{"formula": "ring fragment cyclo[C(C(C)(CH₂))CCC(CH₂)CHCH] adsorbed on the Ru(101̄5) facet", "xc": "optB88-vdW//rev-vdW-DF2", "remark": "the same calculation in rev-vdW-DF2 missed its lab check", "ΔE_f [CH₄(g)/H₂(g) reference] [eV]": 8.39}